{"compound": "Co5PtAl8", "space_group": "No. 10", "method": "GAM", "remark": "doubtful: it includes the strain energy of another functional's geometry", "energy of mixing from Pt3Al4 and Co3Al4 in the R-3m structure [meV/atom]": -6.516}